DFT results

Within DFT (r2SCAN), Mg_{Ca} in intermetallic CaRuZn (C2/m, monoclinic) (1 in 12) is found to have a near-Fermi-level density of states (DOS, window half-width ≈ 0.4 eV) of 0.561 states/eV per atom. AlBaGaS3Se (Aem2, orthorhombic) was studied in DFT (PBEsol), where its ΔHf equals -1.31 eV per atom. V_{N} (q = 0) (next to 1 Mo and 5 Ta) in tantalum molybdenum aluminum nitride (Ta2MoAlN2) (P21/m, monoclinic) (24-atom cell, from the pure elements) was studied in DFT (PBEsol), where its defect formation enthalpy ΔHf equals 2.48 eV. Within DFT (r2SCAN), intermetallic MgTiTa(110) (P4/nmm, tetragonal) (9.2 Å film) is found to have a calculated bandgap energy of 0.00 eV. Within N12, barium strontium germanide (BaSrGe2) (Pmc21, orthorhombic) is found to have a near-Fermi-level density of states (DOS, window half-width ≈ 0.4 eV) of 0.529 states/eV per atom. Sb_{Si} in SSiTe (P-1, triclinic) (1 in 12) was studied in r2SCAN+D3(BJ) (remark: doubtful: it includes the strain energy of another functional's geometry), where its substitution energy E_sub equals 1.75 eV. Within PBEsol+DMFT, V_{Mn} (q = 0) in intermetallic MnFe4Co3 (R-3m, rhombohedral) (32-atom cell) is found to have a max. long-lived d moment (PM state) of 3.331 Bohr magnetons and a max. d-shell μ_inst of 3.547 Bohr magnetons. intermetallic CoCu2 (P-6m2, hexagonal) was studied in hybrid DFT (HSE06), where its calculated bandgap energy equals 0.00 eV.